crystal  symmetry  system  functional  remark  electron effective mass [electron masses]  experiment
Na5Cl4Br  R-3m  (0001) plane strained biaxially by +2.4%, remaining dimensions unchanged  LDA  -  0.36  -
beta-Sn3N4  P63/m  -  LAK  -  0.11  -
Ga2AlN3  P-3m1  at 8 GPa  r²SCAN  -  0.30  -
Ti2Si3C5  R3m  -1.2% equibiaxial strain in (0001)  r²SCAN  doubtful  0.75  -
InHgAsS3  Cc  -  PBEsol  doubtful  0.63  -
Re2O4Cl5  P1  -  rev-vdW-DF2  doubtful  4.26  -
K5LiF6  P-3m1  -  PBE  -  0.57  -
AlB5As6  P-62m  -  rVV10  -  0.33  -
BaSnTi2O7  Imma  -  r²SCAN  -  0.48  -
In2VPO8  Amm2  +3.6% biaxial strain in the (001) plane  PBEsol  -  0.54  -
zinc-blende AlP  -  -  PBEsol+D3(BJ)  -  0.31  -
alpha-Si3N4  P31c  -  PBE+D3  -  0.70  Si3N4 (amorphous): electron mass = 0.5 m_e (film, approximate value)